| crystal | symmetry | system | method | remark | result |
|---|---|---|---|---|---|
| orthorhombic NaCuH₂Se₂ | Pccm | lattice fixed to that of NaCuH₂S₂ | GGA-PBE | - | mean distance to the closest neighbouring atom 1.869 Å; average distance from the Se site to its first coordination shell 1.502 Å |
| orthorhombic KInOSe | Pmm2 | +1.2% uniaxial deformation along [100] | GGA-PBEsol | - | a 3.627 Å; b-axis lattice constant 4.185 Å; unit-cell parameter c 6.782 Å; density 4.015 g/cm³; mean distance to the closest neighbouring atom 2.360 Å; minimum first-shell distance around In 2.132 Å |
| tetragonal HgZnTe₂ | P4̄m2 | - | DFT-LDA | without LO-TO splitting | highest-frequency Γ mode without LO–TO splitting 183 1/cm |
| CuPt-ordered GaAlAs₂ | - | at a pressure of 1 GPa | MACE-MPA-0 (machine-learned potential) | - | volume 23.2 Å^3/atom |
| orthorhombic Co₂NiCu₂ | Imm2 | +0.5% isotropic strain within the (010) plane | GGA-PBEsol | - | a 2.462 Å; b-axis lattice constant 3.565 Å; unit-cell parameter c 12.30 Å; density 9.339 g/cm³; mean distance to the closest neighbouring atom 2.441 Å; minimum first-shell distance around Cu 2.439 Å |
| orthorhombic HfZrNb₂O₈ | Pmm2 | - | DFT-LDA | doubtful: it includes the strain energy of another functional's geometry | E_form -3.39 eV atom⁻¹ |
| ScGeSe2I | I-4m2 | - | MACE-MPA-0 (machine-learned potential) | without LO-TO splitting | highest-frequency Γ mode without LO–TO splitting 242 1/cm |
| trigonal Pb₂CdSe₃ | P3̄m1 | - | GGA-PBE | - | elastic stiffness constant C33 74.07 GPa; elastic stiffness constant C44 23.65 GPa; polycrystalline Poisson's ratio ν (Hill average) 0.327; longitudinal wave velocity of the polycrystalline aggregate 3.196 km/s; v_t (polycrystal) 1.622 km/s; θ_D^el 178.7 K |
| cubic ZrTaF₆ | Fm3̄m | - | r²SCAN | - | theoretical band gap 0.00 eV |
| orthorhombic ScHO₂ | Cmc2₁ | - | DFT-LDA | - | volume 9.9 Å^3/atom |
| monoclinic Hf₂ZrTiO₈ | Pm | - | GGA-PBE | doubtful | electron band mass 3.29 m₀ |
| Ga3AlN4 | P3m1 | +2% biaxial strain in the (0001) plane | r²SCAN | without LO-TO splitting | highest-frequency Γ mode without LO–TO splitting 763 1/cm |
| rhombohedral AlBiFe₂O₆ | R3 | +3% uniaxial deformation along [0001] | GGA-PBEsol | - | theoretical band gap 0.45 eV |
| wurtzite magnesium oxide | P6₃mc | uniaxially strained by +2.4% along [0001], zero transverse strain | rigid-ion Morse (force field) | - | strain energy per atom 2.474 meV atom⁻¹; σ_uniaxial (tensile > 0) 2.808 GPa |
| monoclinic Zr₄PtZn | C2/m | - | MACE-MPA-0 (machine-learned potential) | - | volume 20.2 Å^3/atom |
| LiCaPb2 | F-43m | - | r²SCAN | - | electronic DOS in a window of about ±0.2 eV centered on the Fermi energy 0.404 states/eV per atom; mean magnitude of the group velocity on the Fermi surface 6.585 10⁵ m/s |